Calculated properties

O interstitial near the m-HfO₂(001)/a-SiO₂ interface, 5.4 Å into the amorphous SiO2 from interface 2, bonded to 2 Si at charge 0, bonded to 2 Si at charge -2; DFT-HSE06 (remark: one site in one model; the defect moves or rebonds away from this site); total spin magnetic moment (q = -2) 0.00 μB; d_min of the O atom (bond to Si, q = -2) 1.594 Å; IAO charge of the O atom, charge state -2 -0.93 e